Computed values

Al₃P₂As (I-4m2) | LDA (remark: without LO-TO splitting) | top zone-centre optical mode: 441 cm⁻¹
bismuth oxyselenide (I4/mmm), (001) in-plane biaxial strain of +1.6%, no out-of-plane cell relaxation | MACE-MPA-0 (machine-learned potential) (remark: without LO-TO splitting) | top zone-centre optical mode: 398 cm⁻¹